Simulation summary

formula & system & method & smallest distance between an fluorine atom and any iridium atom [Å] & F solute Bader net charge [e] & segregation-induced normal expansion of the grain boundary, relative to the undecorated boundary [Å] \\
\hline
F impurity in the coherent twin boundary (Σ3 [1-10](111) symmetric tilt) of FCC Ir & substituting for Ir, 3.12 solute atoms per nm² & r²SCAN & 2.39 & -0.67 & -0.03 \\